We ran r2SCAN on a Zn atom (neighbours O at 2.01, 2.01, 2.06 and 2.06 Å; H at 2.02 Å; nearest metal Ga at 2.83 Å; 1.8 Å from the defect) at an O vacancy holding one H (charge 0; as H on metal; the missing O was bonded to 2 In, 1 Ga and 1 Zn; nearest metals Ga at 1.8 Å, Zn at 1.8 Å, In at 2.3 Å, In at 3.5 Å and In at 3.6 Å) in a-InGaZnO$_{4}$ model prepared by cooling at 270 K/ps (remark: not checked against measurements; a learned potential made the glass; the isotropic part lacks core polarization; this form is never the stable one in HSE06) and found that its isotropic HFCC of ⁶⁷Zn is 6.2 MHz, its ⁶⁷Zn HFC tensor principal value of least magnitude is 4.8 MHz, its ⁶⁷Zn hyperfine tensor eigenvalue of second-largest magnitude is 5.9 MHz and its largest-magnitude principal value of the ⁶⁷Zn hyperfine tensor is 8.0 MHz.
When a Zn atom (neighbours O at 1.94, 1.97, 1.97 and 2.15 Å; nearest metal Ga at 2.73 Å; 2.83 Å from the defect) at an O vacancy (charge +1; the missing O was bonded to 1 In, 1 Ga and 2 Zn; nearest metals Zn at 1.8 Å, Zn at 1.9 Å, Ga at 2.3 Å, In at 2.5 Å and Zn at 2.8 Å) in amorphous In-Ga-Zn oxide (In:Ga:Zn = 1:3:6) is calculated with HSE06 on r²SCAN geometries (remark: not checked against measurements; a learned potential made the glass; the isotropic part lacks core polarization; this form is never the stable one in HSE06), the isotropic HFCC of ⁶⁷Zn is -2.6 MHz, the ⁶⁷Zn HFC tensor principal value of least magnitude is -0.1 MHz, the ⁶⁷Zn hyperfine tensor eigenvalue of second-largest magnitude is -3.5 MHz and the largest-magnitude principal value of the ⁶⁷Zn hyperfine tensor is -4.3 MHz.
When a Zn atom (neighbours O at 1.99, 2.01, 2.02 and 2.02 Å; H at 1.83 Å; nearest metal Ga at 2.94 Å; 1.83 Å from the defect) at interstitial H (charge 0; as H on metal; nearest metals Zn at 1.7 Å, Zn at 1.8 Å, Zn at 3.0 Å, Zn at 3.1 Å and Zn at 3.3 Å) in amorphous ternary oxide containing gallium and zinc in a mole ratio of 1 to 5 is calculated with r2SCAN (remark: a learned potential made the glass; the isotropic part lacks core polarization; this form is never the stable one in HSE06), the isotropic HFCC of ⁶⁷Zn is -38.6 MHz, the ⁶⁷Zn HFC tensor principal value of least magnitude is -27.2 MHz, the ⁶⁷Zn hyperfine tensor eigenvalue of second-largest magnitude is -37.2 MHz and the largest-magnitude principal value of the ⁶⁷Zn hyperfine tensor is -51.3 MHz.
We ran HSE06 on r²SCAN geometries on a Zn atom (neighbours O at 1.95, 1.96, 2.04 and 2.25 Å; nearest metal Zn at 2.64 Å; 1.75 Å from the defect) at an O vacancy (charge +1; the missing O was bonded to 2 In and 1 Zn; nearest metals Zn at 1.8 Å, In at 2.2 Å, In at 2.3 Å, Zn at 3.2 Å and Zn at 3.3 Å) in amorphous ternary oxide containing indium and zinc in a mole ratio of 1 to 3 (remark: not checked against measurements; a learned potential made the glass; it may ionize in a larger cell; the isotropic part lacks core polarization; this form is never the stable one in HSE06) and found that its isotropic HFCC of ⁶⁷Zn is 14.4 MHz, its ⁶⁷Zn HFC tensor principal value of least magnitude is 10.1 MHz, its ⁶⁷Zn hyperfine tensor eigenvalue of second-largest magnitude is 13.3 MHz and its largest-magnitude principal value of the ⁶⁷Zn hyperfine tensor is 19.9 MHz.
We ran r2SCAN on a Zn atom (neighbours O at 1.95, 1.97, 1.98 and 2.00 Å; nearest metal Zn at 2.72 Å; 4.87 Å from the defect) at an O vacancy holding one H (charge 0; as H on metal; the missing O was bonded to 2 Ga and 2 Zn; nearest metals Ga at 1.8 Å, Ga at 1.8 Å, Zn at 2.3 Å, Zn at 2.3 Å and Zn at 3.5 Å) in amorphous Ga-Zn oxide (Ga:Zn = 1:1) (remark: not checked against measurements; a learned potential made the glass; the isotropic part lacks core polarization; this form is never the stable one in HSE06) and found that its isotropic HFCC of ⁶⁷Zn is 17.9 MHz, its ⁶⁷Zn HFC tensor principal value of least magnitude is 17.2 MHz, its ⁶⁷Zn hyperfine tensor eigenvalue of second-largest magnitude is 17.4 MHz and its largest-magnitude principal value of the ⁶⁷Zn hyperfine tensor is 19.2 MHz.
We ran r2SCAN on a Zn atom (neighbours O at 1.94, 1.99 and 2.01 Å; H at 1.70 Å; nearest metal Zn at 2.90 Å; 1.7 Å from the defect) at interstitial H (charge 0; as H on metal; nearest metals Zn at 1.7 Å, Zn at 1.7 Å, Zn at 2.6 Å, Zn at 2.8 Å and Zn at 3.1 Å) in amorphous phase of In-Ga-Zn-O with 2:1:3 cation stoichiometry (remark: a learned potential made the glass; the isotropic part lacks core polarization; this form is never the stable one in HSE06) and found that its isotropic HFCC of ⁶⁷Zn is -33.0 MHz, its ⁶⁷Zn HFC tensor principal value of least magnitude is -22.8 MHz, its ⁶⁷Zn hyperfine tensor eigenvalue of second-largest magnitude is -31.5 MHz and its largest-magnitude principal value of the ⁶⁷Zn hyperfine tensor is -44.6 MHz.